{"compound": "amorphous Si3N4 with 4.3×10¹⁴ cm⁻² NH2 and 4.3×10¹⁴ cm⁻² NH", "system": "reaction APTES → SiC9H23NO3* (in which the surface's N-Si bond parts; APTES = (3-aminopropyl)triethoxysilane), 1.16 nm² periodic slab, gas held at 10 Pa", "method": "transition-state theory on optB88-vdW//r2SCAN+rVV10", "remark": "r2SCAN+rVV10 missed its lab check on sticking probabilities; crowded by its periodic images; its edge-sharing tetrahedra may be unusually reactive; one patch of a glass that a learned potential made; the slab has a lower form; with estimated vibrations", "Arrhenius activation energy of the reaction from the adsorbed state at 250 °C [eV]": 1.54, "log10 of the forward rate constant from the adsorbed state (s⁻¹) at 250 °C": -0.3, "log10 of the forward rate per site in s⁻¹ at 250 °C, ignoring the reverse reaction": -3.0}
{"compound": "gas-phase dissociation AlMe2(NEtMe) → AlMe(NEtMe) + CH3", "method": "r2SCAN-D4//ωB97X-D3(BJ)", "remark": "not checked against measurements", "0 K bond dissociation energy [eV]": 3.28}
{"compound": "pristine surface of amorphous InGaZnO4", "system": "C atom (bonded to 2 H and 2 C; one of 2 alike) of intact adsorbed Ru(EtCp)2, adsorption density 0.86 nm⁻²", "method": "PBEsol ΔSCF on r2SCAN+rVV10 geometries", "remark": "its lab check passed, but had no case like this; one small patch, and a learned potential made the glass; a bond of the surface opens", "binding energy E_b of the carbon 1s level with respect to the vacuum level of the surface without adsorbates (calibrated to one measured line) [eV]": 291.56}
{"compound": "2H-WS2", "system": "K at the W position (K_W), best-case growth conditions for incorporation, μ_K = -2.6 eV and μ_W = -2.74 eV with the elemental standard states as zero", "method": "r2SCAN+rVV10 with HSE06 band edges", "remark": "a lower state may be missing; not checked against measurements", "ΔE_f(q = -3) with the Fermi energy at the VBM [eV]": 9.63}
{"compound": "H interstitial in an amorphous In-Ga mixed oxide (In:Ga = 1:5 by moles of metal)", "system": "averaged over 9 sites with the hydroxyl O coordinated by 1 In and 1 Ga, E_F at the CBM, referenced to ½H2", "method": "DFT-HSE06", "remark": "a learned potential made the glass; not checked against measurements", "formation energy in charge state +1 [eV]": -0.30}
{"compound": "SiH2Cl2/Rh(211)", "method": "r2SCAN+rVV10//rev-vdW-DF2", "remark": "the same calculation in rev-vdW-DF2 missed its lab check; the slab's lower magnetic state isn't used", "adsorption energy ΔE_ads (exothermic negative) [eV]": -1.10, "energy of formation from HCl(g), SiH4(g) and H2(g) [eV]": -2.77}
{"compound": "m-phase ZrO2 (P21/c) with a silicon content of 6.25% of all cations", "system": "epitaxially strained to the (001) plane of the polar phase at +2% biaxial strain, in its own lowest-energy orientation, single Zr30Si2O64 SQS", "method": "DFT-r2SCAN", "remark": "not checked against measurements", "smallest of the three pseudocubic lattice parameters [Å]": 5.138, "intermediate pseudocubic lattice parameter [Å]": 5.161, "longest pseudocubic lattice constant [Å]": 5.435}
{"compound": "isolated neutral Y–Xe diatomic system", "system": "zero of energy at infinitely separated atoms, lowest electronic state obtained", "method": "scalar-relativistic PBE0", "remark": "not checked against measurements", "interatomic potential at 0.35 Å [eV]": 8237.4, "interatomic potential at 0.4 Å [eV]": 5647.8, "interatomic potential at 0.45 Å [eV]": 4043.4, "interatomic potential at 0.5 Å [eV]": 3007.3, "interatomic potential at 0.6 Å [eV]": 1748.5, "interatomic potential at 0.7 Å [eV]": 1033.2}
{"compound": "Cl substituting for one Ni atom at a depth of 0.5 Å in Ni/Si-terminated NiSi(111)", "system": "lattice constants ordered b < a < c, chlorine displaced from the site upon relaxation", "method": "rev-vdW-DF2", "remark": "metastable, as the impurity lies lower away from the site", "vertical position of Cl above the clean surface's outermost atoms [Å]": 1.03, "distance of Cl from the ideal lattice position [Å]": 2.22, "shortest Cl–Si distance [Å]": 2.16, "Bader charge of the chlorine atom [e]": -0.72, "largest shift in a host atom's position [Å]": 1.04}
{"compound": "gas-phase protolysis MoOCl4 + (CH3)2NNH2 → MoO(CH3N(CH3)NH)Cl3 + HCl", "method": "transition-state theory with Eckart tunneling on ωB97M-V//ωB97X-D3(BJ)", "remark": "this method missed its lab check on rates; overstated, as the saddle lies below the reactants", "decadic logarithm of the fraction of reactive collisions in the infinite-pressure limit at 100 °C": -0.1, "decadic logarithm of the fraction of reactive collisions in the infinite-pressure limit at 200 °C": -0.8, "decadic logarithm of the fraction of reactive collisions in the infinite-pressure limit at 300 °C": -1.7, "decadic logarithm of the fraction of reactive collisions in the infinite-pressure limit at 400 °C": -2.4}
{"compound": "ring → chain transition of a C6 cluster adsorbed on the silicon-terminated (111) face of CoSi2", "system": "chain-C6: a chain of bare carbon atoms, ring-C6: a ring of bare carbon atoms", "method": "rev-vdW-DF2", "remark": "this method missed its lab check", "activation barrier relative to the adsorbed reactant [eV]": 0.57}
{"compound": "amorphous In-Ga-O with In:Ga = 3:1", "system": "Ga atom (bonded to 4 O; 3.98 Å from the defect) at an O vacancy holding one H (charge -1; as H on metal; the missing O was bonded to 2 In and 1 Ga; nearest metals In at 2.0 Å, In at 2.0 Å, In at 3.4 Å, In at 3.4 Å and In at 3.5 Å)", "method": "HSE06 on r2SCAN geometries", "remark": "such values missed their lab check; a learned potential made the glass; metals trap two of the electrons, and in HSE06 such forms are almost never as stable as charge +1", "⁷¹Ga NMR quadrupolar coupling parameter C_Q [MHz]": 15.4}
{"compound": "atomic C adlayer on Si/Ti-terminated Ti5Si3(0001)", "system": "simulation cell of 1.44 nm² in the surface plane", "method": "RPBE//rev-vdW-DF2", "remark": "not checked against measurements; the surface itself rearranges; a forced packing, past saturation; its magnetic state may differ from rev-vdW-DF2's", "mean reaction energy per adsorbate for forming the adlayer from CH4(g) and H2(g), at 16.0 nm⁻² [eV]": 1.87}
{"compound": "initially bare bixbyite In2O3(111), after replacing 10.1 O per nm² by 2 F each", "system": "reaction O(surface) + 2 HF(g) → 2 F(surface) + H2O(g), 1.78 nm² cell", "method": "HSE06//r2SCAN+rVV10", "remark": "not checked against measurements; a rebuilt layer, which a real surface needn't reach", "average reaction energy from zero to this coverage [eV]": -1.20, "coverage-averaged reaction energy, 6.8 nm⁻² → this coverage [eV]": -0.85}
{"compound": "electron-impact fragmentation of RuH(PF3)3 gas into the cation Ru(PF3)3⁺ and the atomic anion H⁻", "method": "PBE0-D3(BJ)//ωB97X-D3(BJ)", "remark": "not checked against measurements", "thermodynamic threshold energy at 0 K [eV]": 9.48}
{"compound": "clean Al0.5Ga0.5As (110) facet", "system": "reaction AsH3(g) → AsH2* + H* (dissociative adsorption; AsH2 goes to the Ga atom and H to the As atom) at two bonded surface atoms (bare Ga and bare As), 1.36 nm² slab cell", "method": "HSE06-D3(BJ)//r2SCAN+rVV10", "remark": "not checked against measurements; one random arrangement of the alloy", "adsorption energy before reaction (negative if bound) [eV]": -0.84, "ΔE_rxn from the separated reactants to the product [eV]": -0.88}
{"compound": "RP Ba4Zr3O10", "system": "I4/mmm, fully optimized at zero pressure, axes referred to the Ruddlesden-Popper aristotype, a ≤ b", "method": "r2SCAN+rVV10", "remark": "this method missed its lab check", "polar soft-mode frequency ω_SM along a [cm⁻¹]": 111, "soft TO mode frequency for E ∥ b [cm⁻¹]": 111, "soft-mode frequency along the c axis [cm⁻¹]": 134, "fractional soft-mode contribution to ε_ion along a": 0.29, "fractional soft-mode contribution to ε_ion along b": 0.29, "ratio of the soft-mode dielectric strength to the ionic permittivity along c": 0.43}
{"compound": "reaction MoCl3(NH2)(g) + e⁻ → MoCl2(NH2)⁻(g) + Cl(g)", "method": "CCSD(T)//ωB97X-D3(BJ)", "remark": "not checked against measurements", "thermodynamic threshold energy at 0 K [eV]": 1.79}
{"compound": "amorphous In-Ga-Zn oxide (In:Ga:Zn = 1:3:2)", "system": "O atom (bonded to 1 In, 1 Ga and 1 Zn; 2.96 Å from the defect) at an O vacancy (charge 0; the missing O was bonded to 3 Ga; nearest metals Ga at 1.4 Å, Ga at 1.7 Å, Ga at 1.9 Å, Zn at 3.5 Å and Zn at 3.5 Å)", "method": "DFT-r2SCAN", "remark": "such values missed their lab check; a learned potential made the glass", "¹⁷O quadrupole coupling C_Q (eQV_zz/h) [MHz]": 4.65, "EFG asymmetry parameter η": 0.49}
{"compound": "alpha-quartz SiO2", "system": "complex formed by a vacancy on the O sublattice and a vacancy on the O sublattice (V_O–V_O), charge -1, spin 1/2, about C2 symmetry, nucleus: O with 2 Si at 1.60 to 1.68 Å, 3.83 Å from the atom with the most spin, mean of 2 alike", "method": "DFT-HSE06", "net p-electron spin within the atom's projector augmented-wave sphere [electrons]": 0.030}
{"compound": "ordered Ge0.25Si0.75", "space_group": "No. 115", "system": "Cr at the Si position (Cr_Si), ordered alloy, Wyckoff position 2g with 2 Si and 2 Ge neighbors at an average distance of 2.38 Å", "method": "DFT-r2SCAN", "unpaired-electron count n_unp at a net charge of 0": 2, "unpaired-electron count n_unp at a net charge of -1": 3, "m_loc(Cr), q = 0, PAW-sphere projection [μ_B]": 2.70, "m_loc(Cr), q = -1, PAW-sphere projection [μ_B]": 2.90}
{"compound": "Ta substituting for Ru at the Σ3 (112)[1-10] symmetric tilt grain boundary in CsCl-type RuAl", "system": "solute concentration per unit boundary area: 1.15 nm⁻²", "method": "DFT-PBEsol", "remark": "not checked against measurements", "E_seg at the most stable site vs. the same site type in bulk RuAl (negative if bound) [eV]": -0.74}
{"compound": "reaction Sc(N(CH3)2)2* → Sc(N(CH3)2)* + N(CH3)2* on Al/Sc-terminated Al3Sc(111)", "method": "r2SCAN+rVV10//rev-vdW-DF2", "remark": "this method puts whole depositions too far uphill", "reaction energy relative to isolated adsorbed species, without coadsorbate interactions [eV]": 0.65}
{"compound": "dissociative electron capture by gaseous SiBrI3 to give SiI3 + Br⁻", "method": "CCSD(T)//ωB97X-D3(BJ)", "remark": "not checked against measurements", "thermodynamic threshold energy at 0 K [eV]": 0.27}